Task: estimate the r2SCAN-D4/SMD//B3LYP-D4 result for aqueous-phase rupture of the Si–O linkage by the OH⁻ ion in tin silicate modeled as the cluster Si(OH)$_3$-OSn(OH)$_3$ (1 M etchant, 3 more waters treated explicitly, associative channel, distinct from the lowest-lying path found) (remark: this method missed its lab check; the metal has fewer neighbors than in many solids, so may react far more easily than its film; the metal may hold too few waters; forms with a further bridge, which can be much lower, were left out).
Answer: Gibbs energy barrier at 25 °C (largest rise from the reactants or any minimum reached first) 93.4 kJ/mol

Task: estimate the r²SCAN result for slip by 1/2[1-11] on (110) in RuAl (Pm-3m) (under 3% tensile strain along the plane's normal, counting the work against that constant stress) (remark: not checked against measurements; this method probably overstates the magnetism).
Answer: unstable stacking fault energy (relaxed only along the normal) 908 mJ/m², fraction of the slip at the energy's maximum (relaxed only along the normal) 0.5, greatest restoring stress (relaxed only along the normal) 11.53 GPa and fault energy after the whole slip (relaxed only along the normal) 446 mJ/m²

Q: What does r2SCAN+rVV10 give for a single Ta adatom at a close-packed step of Mo(110) (remark: the slab's magnetism may be an artefact)?
A: The energy at the step's foot relative to the terrace is -0.949 eV.

Task: estimate the ωB97M-V//PBE0-D3(BJ) result for gaseous Ni(Me-amd)2 (Me-amd: N,N'-dimethylacetamidinate).
Answer: ground-state spin multiplicity 1

Q: What does r2SCAN with spin–orbit coupling give for Zr$_2$Ni$_{12}$P$_7$ (P-6, No. 174) (after r2SCAN structural relaxation)?
A: The mean Fermi velocity is 1.95 ×10⁵ m/s.

Task: estimate the RPBE on rescaled rev-vdW-DF2 geometries result for substitutional Zn at the Al site 2.5 Å below the Al/Sc-terminated Al$_3$Sc(111) surface (remark: the same calculation in rev-vdW-DF2 missed its lab check on pure metals).
Answer: substitution energy (Zn taken from solid Zn, Al returned to solid Al) 0.24 eV and segregation energy (from the like site 4.9 Å deep, negative if this site is favored) 0.09 eV

Task: estimate the LAK on r2SCAN geometries result for an O atom (bonded to 2 In and 2 Ga; 3.97 Å from the defect) at interstitial H (charge -1; as H on metal; nearest metals In at 1.9 Å, In at 2.2 Å, In at 2.6 Å, In at 3.2 Å and In at 3.3 Å) in amorphous In-Ga-Zn oxide (In:Ga:Zn = 10:1:1) (remark: such values missed their lab check; a learned potential made the glass; usually not the lowest form at this charge).
Answer: quadrupole coupling C_Q of ¹⁷O 1.67 MHz

Task: estimate the optB86b-vdW on r2SCAN geometries result for Al diffusing by the vacancy mechanism in copper (Fm-3m, No. 225) (replacing copper, with a copper-site vacancy as its partner) (remark: not checked against measurements).
Answer: migration barrier (in all three dimensions) 0.71 eV, top of the highest hop in which the guest moves (above the lowest guest-vacancy pair) 0.56 eV and solute-vacancy binding energy (positive if they attract) 0.07 eV

Q: What does a mean-field microkinetic model on RPBE//rev-vdW-DF2 (worse than guessing on published processes) give for thermal atomic layer deposition of TiSi$_2$ on the Si-terminated (111) surface of C54-TiSi$_2$ by sequential exposure to TiCl$_4$, SiH$_4$ and H$_2$ (doses: 10 Pa for 2 s then 100 Pa for 10 s then 100 Pa for 10 s, with 5 s purges) (remark: this model missed its lab check; some by-products' volatility is assumed; saturation is unsure, as dense layers rebuild the surface; no growth of TiSi2; that may be false, as this functional puts deposition too far uphill)?
A: The net Si growth per cycle (400 °C) is 0.00 atoms/nm² and the net Ti growth per cycle (400 °C) is 0.00 atoms/nm².

Task: estimate the PBEsol on HSE06 geometries result for an O vacancy (charge 0; 4.5 Å into the amorphous SiO2 from the interface; nearest its centre are Si at 1.3 Å, Si at 1.3 Å and O at 2.2 Å) in a stack of SiO$_2$/Si$_{0.75}$Ge$_{0.25}$(001) strained to Si (remark: atoms' shifts narrowly missed their lab check; one small model of the interface; the alloy is an ordered stand-in).
Answer: initial-state Si 2p binding-energy shift caused by the defect (one atom 4.1 Å from the defect's centre) 0.03 eV, initial-state O 1s binding-energy shift caused by the defect (one atom 4.1 Å from the defect's centre) 0.00 eV and initial-state O 1s binding-energy shift caused by the defect (mean over 2 atoms 4.2 Å from the defect's centre) -0.01 eV

Q: What does PBEsol give for LiTi3S6 (P-3m1) (r2SCAN structure) (remark: without dispersion, so weakly bound layers or chains may lie too far apart)?
A: The product ρλ of resistivity and mean free path (constant mean free path, along a) is 20.4 ×10⁻¹⁶ Ω m², the product ρλ of resistivity and mean free path (constant mean free path, along c) is 644 ×10⁻¹⁶ Ω m² and the product ρλ of resistivity and mean free path (constant mean free path, from the conductivity's mean over directions) is 30.2 ×10⁻¹⁶ Ω m².

Task: estimate the rev-vdW-DF2//r2SCAN+rVV10 result for the reaction O-H* + Ru(tmm)(CO)3 → O-Ru(CO)3(tmm·H)* (Ru(tmm)(CO)3 = tricarbonyl(trimethylenemethane)ruthenium) at a full inhibitor layer of (dimethylamino)trimethylsilane (bound by SiMe3(NMe2) + H* → SiC3H9* + C2H7N; 0.7 per nm²) on methylated amorphous SiO$_2$ with 2.8 Si-CH$_3$/nm² and 1.4 OH/nm² (model of SiOCH) (lateral cell area: 1.45 nm²) (remark: not checked against measurements; one patch of a glass that a learned potential made; the slab may have a lower form).
Answer: transition-state energy (relative to the separated reactants) 1.36 eV, activation barrier (from the adsorbed state) 1.85 eV, shift of the transition-state energy by the inhibitor (inhibited less uninhibited surface, each at its best site) 0.90 eV and reaction energy (from the separated reactants to the adsorbed products) 0.46 eV